Calculated properties

* trigonal Rh3P3ICl5 (P31m): HSE06+D3(BJ) ΔH_mix relative to RhPCl2 (P3m1) and RhPI2 (P3m1) 11.68 meV/atom
* trigonal Rh3P3I5Cl (P31m): HSE06+D3(BJ) ΔH_mix relative to RhPCl2 (P3m1) and RhPI2 (P3m1) 17.08 meV/atom